Simulation summary

| compound | space group | case | experimental value | method | remark | result |
|---|---|---|---|---|---|---|
| ordered Ba₂.₅Ca₁.₅Cd | No. 1 | - | - | r2SCAN+D3(BJ) | - | cell volume per atom 45.3 Å³/atom |
| Mo₂N₃Zr | No. 187 | - | - | DFT (PBEsol) | - | K0 323 GPa |
| Al₃P₂Sb | No. 115 | - | - | r2SCAN meta-GGA | - | lowest zone-centre optic mode frequency (negative when imaginary) 56.80 1/cm; orientation-averaged phonon thermal conductivity at 300 K 26.54 W m-1 K-1; κ_lat ⊥ c at 300 K 33.36 W m-1 K-1; direction-averaged lattice contribution to the thermal conductivity at 300 K with every element isotopically pure 26.80 W m-1 K-1 |
| beta-MoNi₄ | - | biaxial ε∥ = -3%, (001) plane | - | SevenNet-0 (machine-learned potential) | - | energy relative to the unstrained structure 11.31 meV atom⁻¹; mean biaxial stress (tension positive) -5.554 GPa |
| In2C3N6 | C2/m | -1.5% uniaxial strain along [100] | - | evGW0@PBEsol | - | calculated band gap 2.94 eV |
| D022 Al₃V | No. 139 | biaxial ε∥ = +0.5%, (110) plane | - | DFT (PBEsol) | - | cell volume per atom 14.5 Å³/atom |
| AgHfSc | No. 11 | - | - | AM05 | - | average DOS within approximately ±0.4 eV of the Fermi level 0.894 states/eV per atom |
| MoNb₂O₈ | No. 1 | +2.4% biaxial (001) strain at constant perpendicular cell length | - | MN12-SX | - | calculated band gap 3.79 eV |
| AgCdSn | I4mm | - | - | HSE06 hybrid DFT | - | cell volume per atom 22.3 Å³/atom |
| GaAlPSb | Pmc21 | on the lattice of GaAlAsSb | - | HSE06 hybrid DFT | - | calculated band gap 0.80 eV |
| AsCHfTi | No. 187 | - | - | HSE06 hybrid DFT | - | cell volume per atom 14.4 Å³/atom |
| NiYZn₄ | No. 187 | - | - | DFT (PBEsol) | - | calculated band gap 0.00 eV |
| PtTa₅ | No. 12 | - | - | SevenNet-0 (machine-learned potential) | - | lowest zone-centre optic mode frequency (negative when imaginary) 48.36 1/cm |
| ZrNi2Zn3 | P6/mmm | - | - | DFT-LDA | - | calculated band gap 0.00 eV |
| GaAl2BSb4 | R3m | - | - | PBEsol+D3(BJ) | - | average DOS within approximately ±0.2 eV of the Fermi level 0.036 states/eV per atom |
| ordered Cs₁.₅Na₁.₅As | No. 166 | - | - | SevenNet-l3i5 (machine-learned potential) | - | Hill shear modulus 5.49 GPa; Hill-averaged Young's modulus 14.35 GPa; elastic constant C11 18.00 GPa; elastic constant C12 7.48 GPa; elastic constant C13 8.70 GPa; elastic constant C33 29.07 GPa |
| AlCNSi | No. 156 | biaxial ε∥ = -3%, (112̄0) plane | - | PBEsol+D3(BJ) | - | cell volume per atom 9.9 Å³/atom |
| B₂Ru₃Sc | No. 191 | - | - | DFT (PBEsol) | - | elastic constant C33 466.7 GPa; elastic constant C44 136.4 GPa; ħω_p (directional average) 4.599 eV; Drude ħω_p (ab-plane component) 3.908 eV; c-axis Drude plasma frequency 5.737 eV; (ρλ)_avg over directions 10.95 10⁻¹⁶ Ω m² |
| MoN₃Sc | No. 63 | at the lattice parameters of YMoN₃ | - | TASK | - | calculated direct band gap 1.066 eV |
| As₂Ga₆P₃Sb | No. 8 | - | - | PET-MAD-S 1.6 (machine-learned potential) | - | K0 67 GPa |
| Cu₂LaMgP₂ | No. 164 | - | - | DFT-LDA | - | cell volume per atom 16.6 Å³/atom |
| KAcPb2Se4 | I4/mmm | - | - | DFT (PBEsol) | doubtful | average electronic part of the relative permittivity 12.14; n∞ (orientational average) 3.484 |
| CsKZrF6 | P312 | -1.5% biaxial strain in the (10-10) plane | - | PET-MAD-S 1.6 (machine-learned potential) | - | cell volume per atom 22.8 Å³/atom |
| perovskite GdO₃Sc | - | -3% strain applied along the [001] axis | - | HISS | - | net spin moment 1.40 μ_B/atom |
| HfNb2Mo3N6 | P312 | - | - | DFT (PBEsol) | - | cell volume per atom 10.3 Å³/atom |
| ordered Mg₀.₅Zn₀.₅O | No. 187 | - | - | WC | - | cell volume per atom 11.2 Å³/atom |
| WMnMoAl | F-43m | on the lattice of WMnFeAl | - | AM05+SOC | - | net spin moment 0.00 μ_B/atom |
| AsB₄P₂Sb | No. 115 | - | - | MS0 | - | formation enthalpy -0.13 eV per atom |
| wurtzite AlN | P63mc | -3.6% biaxial strain in the (10-10) plane | unstrained AlN (cph, P63mc): a = 3.11, c = 4.965 Å; unstrained AlN (wurtzite, P63mc): density = 3.2 g/cm³ (technical-grade ceramic, approximate guide value) | r2SCAN meta-GGA | - | lattice constant c 4.796 angstrom; density 3.446 g/cm^3; mean distance to the closest neighbouring atom 1.856 angstrom; smallest first-neighbour distance of nitrogen 1.856 angstrom; distance from N to its farthest first-shell neighbor 1.871 angstrom; out-of-plane strain normal to (101̄0) 2.338 % |
| ordered ZnSe₀.₄Te₀.₆ | No. 160 | - | - | Stillinger-Weber (force field) | - | lowest zone-centre optic mode frequency (negative when imaginary) 35.50 1/cm |
| PS₂SeZn | No. 12 | - | - | rVV10 | - | formation enthalpy -0.42 eV per atom |
| Ge₄Si₂W₃ | No. 5 | - | - | DFT (PBEsol) | - | K0 203 GPa |